Computed values

Q: What does r2SCAN+rVV10 give for a free-standing (110) slab of tetragonal (P42/nmc) ZrO2 with 6 cation layers (indexed with a = 3.6 Å, b = 3.6 Å, c = 5.2 Å, coverage of 2 HF per 26 Å² on each surface) (remark: not checked against measurements)?
A: The mean cation q_Bader (cation layer 1 from the surface, two-face average) is 2.75 e, the mean cation q_Bader (cation layer 2 from the surface, two-face average) is 2.68 e and the mean cation q_Bader (cation layer 3 from the surface, two-face average) is 2.69 e.

Task: estimate the scalar-relativistic r2SCAN result for an isolated neutral K–Os atom pair (lowest-lying state found, measured from the free-atom dissociation limit) (remark: not checked against measurements).
Answer: interaction energy ΔE_int at 0.7 Å 628.1 eV, interaction energy ΔE_int at 0.8 Å 373.6 eV and interaction energy ΔE_int at 0.9 Å 226.4 eV

Q: What does ωB97M(2)//PBE0-D3(BJ) give for the gas-phase reaction AlH2(OMe) → AlH3 + HCHO (remark: not checked against measurements; the saddle lies below the separated products)?
A: The enthalpy of activation at 298 K (one step) is 184.6 kJ/mol.

Task: estimate the B2GP-PLYP-D3(BJ)//ωB97X-D3(BJ) result for the gas-phase dissociative electron attachment e⁻ + SeH(SiMe3) → Se(SiMe3) + H⁻ (remark: not checked against measurements).
Answer: thermochemical threshold at 0 K 2.68 eV

Q: What does HSE06 on r2SCAN geometries give for 4H-SiC (P63mc) with Bi on 6.25% of the Si sites (3.0×10²¹ cm⁻³) (periodic array of neutral dopants, site beside 4 C (quasi-cubic), at the undoped r2SCAN lattice, site symmetry 3m, no spin-orbit coupling) (remark: not checked against measurements; another form is close in energy, and other methods may prefer it)?
A: The height of the Fermi level above the conduction band bottom for rigid-band doping of the pure crystal to the same free-electron density is 0.547 eV and the DOS at the Fermi level in the rigid-band approximation (undoped host, same electron density) is 1.1e+22 per eV per cm³.

Task: estimate the transition-state theory on r2SCAN-D4//PBE0-D3(BJ) result for the gas-phase reaction GeCl3(NMe2) → GeHCl3 + MeN=CH2 (remark: not checked against measurements).
Answer: base-10 logarithm of the high-pressure limiting rate constant (in s⁻¹) at 200 °C -18.6, base-10 logarithm of the high-pressure limiting rate constant (in s⁻¹) at 300 °C -13.0 and base-10 logarithm of the high-pressure limiting rate constant (in s⁻¹) at 400 °C -9.1

Task: estimate the optB88-vdW//rev-vdW-DF2 result for EtCpH adsorbed on Ru/Si-terminated CsCl-type RuSi(110) (EtCpH: 1-ethylcyclopentadiene) (remark: the same calculation in rev-vdW-DF2 missed its lab check on binding energies).
Answer: harmonic-oscillator adsorption free energy at 10 Pa, 200 °C 0.12 eV, harmonic-oscillator adsorption free energy at 10 Pa, 300 °C 0.42 eV and harmonic-oscillator adsorption free energy at 10 Pa, 400 °C 0.72 eV

Q: What does HSE06-D3(BJ)//r2SCAN+rVV10 give for the reaction OctPO3H2 → C8H18O3P* + H* (by O-H scission, opening one of the surface's Si-N bonds; OctPO3H2 = octylphosphonic acid) on non-crystalline Si3N4 with 4.3 surface NH2 and 4.3 surface NH per square nanometer (supercell area of 2.33 nm²) (remark: r2SCAN+rVV10 missed its lab check on barriers; a higher saddle may lie on the way; its edge-sharing tetrahedra may be unusually reactive; one patch of a glass that a learned potential made; the slab has a lower form)?
A: The surface reaction barrier starting from the adsorbed state is 0.23 eV, the TS energy relative to separated reactants is -1.82 eV and the largest barrier from any local minimum along the path is 0.22 eV.

Q: What does r²SCAN give for an In atom (with a share of the trapped electrons; neighbours O at 2.11, 2.15, 2.18, 2.35 and 2.38 Å; nearest metal Zn at 2.71 Å; 1.97 Å from the defect) at an O vacancy (charge 0; the missing O was bonded to 3 In and 1 Zn; nearest metals Zn at 1.6 Å, In at 2.0 Å, In at 2.3 Å, In at 2.5 Å and Zn at 3.0 Å) in amorphous InGaZnO4 (remark: not checked against measurements; a learned potential made the glass; with the core hole its sign may differ)?
A: The ΔE_B(In 1s, initial state) with respect to the pristine-film In average is -0.02 eV and the initial-state In 1s core-level binding energy shift relative to the same atom in the defect-free structure is 0.27 eV.

Task: estimate the r²SCAN result for Mg and Ta co-doped wurtzite AlN (4.17% and 2.08% of cation sites, respectively) (zero stress, one Al45Mg2TaN48 special quasirandom structure (SQS), single-domain) (remark: not checked against measurements).
Answer: elastic stiffness C11 388 GPa, elastic stiffness C12 136 GPa, elastic stiffness C13 108 GPa, elastic stiffness C33 354 GPa and elastic stiffness C44 118 GPa

Task: estimate the r2SCAN+rVV10 result for SiCl4 adsorbed on the Ru(0001)(2×2)-O surface with O in hcp hollows at 1/4 ML (undissociated, 0.99 molecules/nm²) (remark: not checked against measurements; at best metastable, as a reacted form is lower in r2SCAN+rVV10).
Answer: ΔE_ads (negative means binding) -0.79 eV

Q: What does a collision-limit estimate on ωB97M(2)//PBE0-D3(BJ) give for the gas-phase reaction Fe(C6H6)(C4H6) → Fe(C6H6) + butadiene (C4H6: butadiene) (remark: not checked against measurements; the functionals disagree widely; far from the other functionals)?
A: The log₁₀ of the upper-bound high-pressure-limit rate coefficient in s⁻¹ at 200 °C is -24.7, the log₁₀ of the upper-bound high-pressure-limit rate coefficient in s⁻¹ at 300 °C is -16.9 and the log₁₀ of the upper-bound high-pressure-limit rate coefficient in s⁻¹ at 400 °C is -11.4.

Task: estimate the PBEsol ΔSCF on r2SCAN+rVV10 geometries result for a Cl atom (in Cl3Si; bonded to Si; Cl-Si 1.98 Å; one of 2 alike) of reacted SiCl4 (split into Cl3Si (on F) and Cl (on Al)) on F-covered AlN(0001) (3 F per 4 topmost Al) (areal coverage of 1.00 per square nanometer) (remark: not checked against measurements; the slab has an unscreened polarization field; other products may be lower).
Answer: Cl 2p3/2 core-electron binding energy shift (ΔCEBE) relative to Cl bound to Si in an isolated SiCl4 molecule 0.11 eV

Q: What does RPBE//rev-vdW-DF2 give for the elementary step cyclo[CH2CH2CH2CH2CH]* → cyclo[CH2CH2CH2CHCH]* + H* on the Co(0001) surface (remark: not checked against measurements)?
A: The reaction energy with each species adsorbed separately is -0.30 eV.

Task: estimate the r2SCAN+rVV10//rev-vdW-DF2 result for the elementary step IrF2* + H* → IrF* + HF* on Al/Ir-terminated IrAl(110) (remark: this method puts whole depositions too far uphill).
Answer: reaction energy with each species adsorbed separately 0.64 eV

Task: estimate the a collision-limit estimate on ωB97M-V//PBE0-D3(BJ) result for the gas-phase reaction Nb(nPr)F4 → NbF4 + nPr (remark: not checked against measurements).
Answer: log₁₀ of the upper-bound high-pressure-limit rate coefficient in s⁻¹ at 200 °C -3.8, log₁₀ of the upper-bound high-pressure-limit rate coefficient in s⁻¹ at 300 °C 0.4 and log₁₀ of the upper-bound high-pressure-limit rate coefficient in s⁻¹ at 400 °C 3.3